We ran RPBE//rev-vdW-DF2 on CH3Br* → CH3* + Br* on Mo(321) and found that its activation energy from the adsorbed reactant is 0.22 eV and its transition-state energy referenced to the vapour-phase reactant is -0.19 eV. We ran rev-vdW-DF2 on the reaction Ru(PF3)5* → Ru(PF3)4* + PF3* on Ru(0001) precovered with 7.5 O per nm² (1.59 nm² cell) (remark: this method missed its lab check on clean surfaces' barriers) and found that its activation energy from the adsorbed reactant is 0.98 eV and its transition-state energy referenced to the vapour-phase reactant is 0.30 eV. We ran optB88-vdW//rev-vdW-DF2 on the elementary step SiH2OC(CH3)(CHC(CH3)(O))(ads) → acac(ads) + SiH2(ads) on the Rh(211) surface (acac: acetylacetonate) (remark: the same calculation in rev-vdW-DF2 missed its lab check; the barrier may be too low, as DFT didn't follow the whole path) and found that its activation energy from the adsorbed reactant is 0.75 eV.